DFT results

MgCuGe (magnesium copper germanide) [No. 129] / r2SCAN / E_f -0.19 eV/atom
ZrBeB [P-6m2] / r2SCAN+rVV10 / E_f -0.64 eV/atom